First-principles data

## Cu2HfTe3 in C2/m, monoclinic, temperature: 600, bands: hse06, carriers: holes, doping: 19
phonons at Γ and the response to a field (r²SCAN+rVV10) results
static permittivity entered in the AMSET transport calculation: 18.5
effective polar optical phonon energy: 18 meV